Computed values

formula	space group	theory	result
C$_{17}$H$_{12}$BrClN$_2$O	P$\bar{1}$	r2SCAN+rVV10	mean Bader charge (C) 0.12 e; mean Bader charge (H) 0.08 e; mean Bader charge (O) -1.18 e; mean Bader charge (N) -0.74 e; mean Bader charge (Br) -0.09 e; mean Bader charge (Cl) -0.25 e
SrMg$_3$Pd	P2$_1$/m	r2SCAN	unscreened plasma energy of free electrons 4.26 eV; least unscreened plasma energy over polarisations 3.82 eV; lowest plasmon 8.84 eV; plasmonic quality −ε1/ε2 at 633 nm 1.6; sunlight absorbed by an opaque piece 24 %; daylight through a 10 nm film 42 %